First-principles data

crystal  symmetry  method  remark  ΔEf [eV/atom]
HfPo  Fm-3m, cubic  PBEsol  -  0.3
AuBiF6  Fm-3m, cubic  PBEsol  -  -1.6
AuOF  C2/m, monoclinic  PBEsol  -  -0.2
Ba6Bi3S2  I4/mmm, tetragonal  MACE-MPA-0 (machine-learned potential)  -  -1.2
CsHg2TlTe4  I222, orthorhombic  PBEsol+D3(BJ)  doubtful: it relaxed to a cell whose proportions differ from the given one's by over 8%  -0.3
Cu2MoSe4  Ama2  r²SCAN+rVV10  -  -0.2
Fe6In2N  Fm-3m  PBEsol  -  0.0
Ba2MgHgAs4  I-4m2, tetragonal  PET-MAD-S 1.6 (machine-learned potential)  -  -0.8